Computed values

cubic Ge in Fd-3m, 90° Shockley partial dislocation with an Fe interstitial, Burgers vector 1/6⟨112⟩, line along ⟨110⟩, glide plane (111), core structure: glide set, with the double-period reconstruction, one defect per 16.1 Å of line | r2SCAN (remark: this method missed its lab check in Si) | defect–dislocation interaction energy at defect charge q = +1, with attraction counted as positive: 0.44 eV | defect–dislocation interaction energy at defect charge q = 0, with attraction counted as positive: 0.81 eV
InP in F-43m, Ga on P's site at the In core of the 30° Shockley partial, Burgers vector 1/6⟨112⟩, line along ⟨110⟩, glide plane (111), core structure: glide set, with its core atoms paired along the line, one defect per 16.7 Å of line | r2SCAN (remark: this method missed its lab check in Si) | defect–dislocation interaction energy, attraction counted as positive, Fermi energy 0.56 eV above the valence band edge: 1.29 eV | defect–dislocation interaction energy, attraction counted as positive, Fermi energy 1.01 eV above the valence band edge: 0.70 eV
cubic GaP (gallium phosphide) in F-43m, Cu_i at the Ga-terminated core of the 30° Shockley partial, Burgers vector 1/6⟨112⟩, line along ⟨110⟩, glide plane (111), core structure: glide set, with its core atoms paired along the line, one defect per 15.4 Å of line | r2SCAN (remark: this method missed its lab check in Si; includes the potential of a charged line, which depends on the cell) | defect–dislocation interaction energy, attraction counted as positive, Fermi energy 0.42 eV above the valence band edge: 0.70 eV | defect–dislocation interaction energy, attraction counted as positive, Fermi energy 1.47 eV above the valence band edge: 0.88 eV
hexagonal ZnO (zinc oxide) in P6_3mc, Na substituting for Zn at a mixed (a+c) threading dislocation, 1/3⟨11-23⟩ dislocation on (1-100), line parallel to [0001], energetically preferred core among those found, defect–defect distance along the line 10.4 Å | HSE06 on r2SCAN geometries (remark: the same calculation in r2SCAN missed its lab check in Si; may not be converged with the cell's size) | defect–dislocation interaction energy, attraction counted as positive, Fermi energy 0.14 eV above the valence band edge: 2.69 eV | defect–dislocation interaction energy, attraction counted as positive, Fermi energy 2.45 eV above the valence band edge: 0.75 eV
cubic ZnTe (zinc telluride) in F-43m, S_Te at the perfect screw dislocation, 1/2⟨110⟩ Burgers vector, ⟨110⟩ line direction, most stable core configuration found, defect spacing 17.3 Å along the line | dielectric-dependent r2SCAN hybrid on r2SCAN geometries (remark: the same calculation in r2SCAN missed its lab check in Si) | defect–dislocation interaction energy at defect charge q = 0, with attraction counted as positive: 0.29 eV
Si in Fd-3m, Al on Si's site at the perfect 60° dislocation, Burgers vector 1/2⟨110⟩, line along ⟨110⟩, glide plane (111), core structure: glide set, with a 5/7 ring and its core atoms paired along the line, one defect per 15.4 Å of line | r2SCAN (remark: this method missed its lab check; the clean dislocation would itself be charged) | defect–dislocation interaction energy at defect charge q = -1, with attraction counted as positive: 0.80 eV
CdTe in F-43m, Na on Cd's site at the perfect screw dislocation, Burgers vector 1/2⟨110⟩, line along ⟨110⟩, core structure: shuffle set, in the middle of a six-membered ring, one defect per 18.5 Å of line | HSE06 on r2SCAN geometries (remark: the same calculation in r2SCAN missed its lab check in Si) | defect–dislocation interaction energy, attraction counted as positive, Fermi energy 0.12 eV above the valence band edge: 1.49 eV | defect–dislocation interaction energy, attraction counted as positive, Fermi energy 1.41 eV above the valence band edge: 0.60 eV
AlSb in F-43m, Sb on Al's site at the Al core of the 90° Shockley partial, Burgers vector 1/6⟨112⟩, line along ⟨110⟩, glide plane (111), core structure: glide set, with the double-period reconstruction, one defect per 17.5 Å of line | HSE06 on r2SCAN geometries (remark: the same calculation in r2SCAN missed its lab check in Si; includes the potential of a charged line, which depends on the cell) | defect–dislocation interaction energy at defect charge q = +1, with attraction counted as positive: 1.37 eV | defect–dislocation interaction energy at defect charge q = +2, with attraction counted as positive: 1.72 eV